Calculated properties

The Bi(Si)-Si(i) complex in Si (silicon) (charge +1, atom: Bi with 4 Si at 2.62 to 2.66 Å, part of the defect) was studied in r2SCAN ΔSCF (remark: such values missed their lab check, which had only other elements; one k-point can split like atoms by about 0.3 eV; the frozen core may make Bi's shifts too large), where its Bi 4f core-level shift with respect to Bi_Si in the +1 charge state equals -0.29 eV, its Bi 4f BE shift due to initial-state effects, relative to the Bi-on-Si defect at q = +1 equals -0.17 eV and its Bi 4f XPS shift due to final-state effects (referenced to bismuth substituting for silicon in the +1 charge state) equals -0.12 eV.